DFT results

Si_3≡Si• defect near the interface of SiO2 on Si-strained Si0.75Ge0.25(001), 0.8 Å into the Si0.75Ge0.25 from interface 2, total charge 0, reaction: Si-H → bare Si + H on a nearby anion
functional: HISS + transition-state theory with a kT/h prefactor
remark: one path at one site in one model; the same calculation in HSE06 missed its lab check
order of magnitude, log10(k/s⁻¹), of the forward rate with zero-point vibrational energy correction at 125 °C: -25.5
order of magnitude, log10(k/s⁻¹), of the forward rate with zero-point vibrational energy correction at 400 °C: -9.6

•Si≡O_3 centre near the Si(001)/SiO2 interface (model 2), 2.6 Å into the amorphous SiO2 from interface 1, total charge 0, reaction: Si-H + H′2 → Si-H′ + HH′
functional: RPBE + transition-state theory with a kT/h prefactor
remark: one path at one site in one model; the same calculation in HSE06 missed its lab check
order of magnitude, log10(k/s⁻¹), of the forward rate with zero-point vibrational energy correction at 125 °C: -24.5
order of magnitude, log10(k/s⁻¹), of the forward rate with zero-point vibrational energy correction at 400 °C: -9.0
log10(k_reverse [s⁻¹]) at 125 °C, incl. ZPE: -22.4
log10(k_reverse [s⁻¹]) at 400 °C, incl. ZPE: -7.8